DFT results

BEEF-vdW predicts that Ag₂ZnSnS₄ (silver zinc tin sulfide) (I4̄2m) has a softest optical mode frequency at q = 0 (negative if unstable) of 42.04 cm-1.
HSE06 gives Cs₃NaAuI₂Cl (Pm) a computed energy band gap of 3.86 eV.
HSE06 gives MgCd3Zn2Se6 (P3m1) (remark: without LO-TO splitting) a top zone-centre optical mode of 308 cm-1.
PBEsol gives LaAu₂Cd₂ (Fmmm) a computed energy band gap of 0.00 eV.
PET-OMat-S (machine-learned potential) predicts that tetragonal lead titanium oxide (P4mm) (strained +3.6% in shear between [100] and [001]) has a strain energy of 1.968 meV/atom and a shear component of the stress tensor of 1.246 GPa.
HSE06 gives Cs2PdTe2 (Immm) a heat of formation of -0.99 eV/atom.
PBEsol gives Sc₂RuP (Amm2) a compression modulus of 122 GPa.
OFR2 predicts that Li3AgCl4 (I-42m) has a heat of formation of -1.55 eV/atom.